First-principles data

Within r2SCAN, BaIrSi₃ [I4mm, #107] is found to have an elastic constant (C11) of 169 GPa, an elastic constant (C12) of 68.4 GPa, an elastic constant (C13) of 71.3 GPa, an elastic constant (C33) of 190 GPa, an elastic constant (C44) of 59.9 GPa and an elastic constant (C66) of 62.9 GPa.

Within r2SCAN, Ti₄RuS₈ [C2/m, #12] is found to have an elastic constant (C11) of 141 GPa, an elastic constant (C12) of 52.6 GPa, an elastic constant (C13) of 48.0 GPa, an elastic constant (C22) of 169 GPa, an elastic constant (C23) of 42.7 GPa and an elastic constant (C33) of 172 GPa.

Within r2SCAN, Zn₈Ga₂Al [C2/m, #12] is found to have an elastic constant (C46) of -1.9 GPa.

Within r2SCAN+U, Ba2Mn(BO3)2 [C2/m] is found to have an elastic constant (C44) of 16.1 GPa, an elastic constant (C55) of 26.2 GPa, an elastic constant (C66) of 58.9 GPa, an elastic constant (C15) of 10.0 GPa, an elastic constant (C25) of 4.0 GPa and an elastic constant (C35) of 2.3 GPa.

Sr₃Ga₂Si₂ [Immm, #71] was studied in r2SCAN, where its elastic constant (C11) equals 123 GPa, its elastic constant (C12) equals 17.1 GPa, its elastic constant (C13) equals 21.7 GPa, its elastic constant (C22) equals 86.8 GPa, its elastic constant (C23) equals 24.1 GPa and its elastic constant (C33) equals 94.3 GPa.

ordered Ba₀.₅Sr₀.₅Al₂ [Imm2, #44] was studied in r2SCAN, where its elastic constant (C11) equals 89.5 GPa, its elastic constant (C12) equals 19.5 GPa, its elastic constant (C13) equals 21.8 GPa, its elastic constant (C22) equals 93.2 GPa, its elastic constant (C23) equals 28.8 GPa and its elastic constant (C33) equals 62.1 GPa.

Fe₁₄AlSi [P4/mmm, #123] was studied in r2SCAN, where its elastic constant (C11) equals 213 GPa, its elastic constant (C12) equals 160 GPa, its elastic constant (C13) equals 141 GPa, its elastic constant (C33) equals 226 GPa, its elastic constant (C44) equals 105 GPa and its elastic constant (C66) equals 118 GPa.

Within r2SCAN+rVV10, MnTa₂S₆ [P1̄, #2] is found to have an elastic constant (C24) of -7.0 GPa, an elastic constant (C25) of 0.7 GPa, an elastic constant (C26) of -0.1 GPa, an elastic constant (C34) of -23.0 GPa, an elastic constant (C35) of 0.1 GPa and an elastic constant (C36) of -0.6 GPa.

Within r2SCAN+rVV10, AsTe [P1̄, #2] is found to have an elastic constant (C44) of 4.9 GPa, an elastic constant (C55) of 10.8 GPa, an elastic constant (C66) of 19.1 GPa, an elastic constant (C14) of -2.8 GPa, an elastic constant (C15) of -2.3 GPa and an elastic constant (C16) of -2.5 GPa.

Ba₃MgRh₂O₉ [P6₃/mmc, #194] was studied in r2SCAN, where its elastic constant (C11) equals 206 GPa, its elastic constant (C12) equals 74.7 GPa, its elastic constant (C13) equals 70.4 GPa, its elastic constant (C33) equals 207 GPa and its elastic constant (C44) equals 41.8 GPa.

Within r2SCAN+rVV10, K₂SnTe₃ [Cmce, #64] is found to have an elastic constant (C11) of 44.2 GPa, an elastic constant (C12) of 7.7 GPa, an elastic constant (C13) of 8.4 GPa, an elastic constant (C22) of 34.3 GPa, an elastic constant (C23) of 12.0 GPa and an elastic constant (C33) of 33.5 GPa.

Within r2SCAN, CaScPd2Ga2 [P-3m1] is found to have an elastic constant (C11) of 152 GPa, an elastic constant (C12) of 88.9 GPa, an elastic constant (C13) of 46.8 GPa, an elastic constant (C33) of 81.6 GPa, an elastic constant (C44) of 23.6 GPa and an elastic constant (C14) of 0.3 GPa.

Within r2SCAN, MoRuP [Pnma] is found to have an elastic constant (C44) of 135 GPa, an elastic constant (C55) of 126 GPa and an elastic constant (C66) of 151 GPa.

MgCd2ZnTe4 [I-4] was studied in r2SCAN+rVV10, where its elastic constant (C11) equals 56.2 GPa, its elastic constant (C12) equals 37.3 GPa, its elastic constant (C13) equals 37.3 GPa, its elastic constant (C33) equals 56.3 GPa, its elastic constant (C44) equals 21.5 GPa and its elastic constant (C66) equals 22.0 GPa.

Within r2SCAN, Sr₂TiPt₄Ge₃ [P4̄m2, #115] is found to have an elastic constant (C11) of 165 GPa, an elastic constant (C12) of 60.6 GPa, an elastic constant (C13) of 107 GPa, an elastic constant (C33) of 164 GPa, an elastic constant (C44) of 47.0 GPa and an elastic constant (C66) of 14.2 GPa.

Within r2SCAN, Pd₄Cu₃Ga [I4/mmm, #139] is found to have an elastic constant (C11) of 284 GPa, an elastic constant (C12) of 85.1 GPa, an elastic constant (C13) of 156 GPa, an elastic constant (C33) of 214 GPa, an elastic constant (C44) of 94.3 GPa and an elastic constant (C66) of 11.3 GPa.

CdBiSb [P1, #1] was studied in r2SCAN+rVV10, where its elastic constant (C44) equals 27.1 GPa, its elastic constant (C55) equals 15.1 GPa, its elastic constant (C66) equals 13.9 GPa, its elastic constant (C14) equals -1.6 GPa, its elastic constant (C15) equals -5.0 GPa and its elastic constant (C16) equals -4.4 GPa.

La₂MoCrC₃ [Cm, #8] was studied in r2SCAN, where its elastic constant (C44) equals 69.9 GPa, its elastic constant (C55) equals 50.1 GPa, its elastic constant (C66) equals 83.3 GPa, its elastic constant (C15) equals -18.8 GPa, its elastic constant (C25) equals 8.4 GPa and its elastic constant (C35) equals 17.1 GPa.

Within r2SCAN+rVV10, La₃AsS₆ [Cmc2₁, #36] is found to have an elastic constant (C44) of 15.5 GPa, an elastic constant (C55) of 11.0 GPa and an elastic constant (C66) of 21.6 GPa.

SrCa₂Zn₉ [R3̄m, #166] was studied in r2SCAN, where its elastic constant (C11) equals 98.2 GPa, its elastic constant (C12) equals 39.7 GPa, its elastic constant (C13) equals 33.2 GPa, its elastic constant (C33) equals 124 GPa, its elastic constant (C44) equals 40.6 GPa and its elastic constant (C14) equals 0.5 GPa.

Rb₂CoSe₂ [Ibam, #72] was studied in r2SCAN+rVV10, where its elastic constant (C44) equals 2.9 GPa, its elastic constant (C55) equals 11.0 GPa and its elastic constant (C66) equals 6.4 GPa.

Zr4TaC4 [I4/m] was studied in r2SCAN, where its elastic constant (C11) equals 403 GPa, its elastic constant (C12) equals 88.0 GPa, its elastic constant (C13) equals 121 GPa, its elastic constant (C33) equals 359 GPa, its elastic constant (C44) equals 108 GPa and its elastic constant (C66) equals 156 GPa.

Within r2SCAN+rVV10, Pb9(ClO4)2F16 [R-3] is found to have an elastic constant (C11) of 73.8 GPa, an elastic constant (C12) of 41.6 GPa, an elastic constant (C13) of 30.5 GPa, an elastic constant (C33) of 73.0 GPa, an elastic constant (C44) of 14.2 GPa and an elastic constant (C14) of 0.9 GPa.

Within r2SCAN, ErPdGe [Imm2, #44] is found to have an elastic constant (C44) of 46.7 GPa, an elastic constant (C55) of 61.0 GPa and an elastic constant (C66) of 45.3 GPa.